{"compound": "Cs4Cu4Te3Se", "space_group": "Cm", "system": "-4.5% uniaxial strain along [100], other dimensions held", "method": "DFT-PBEsol", "computed bandgap energy [eV]": 1.37}
{"compound": "Zn4BeSe3Te2", "space_group": "Imm2, No. 44", "method": "r²SCAN+D4", "computed bandgap energy [eV]": 1.75}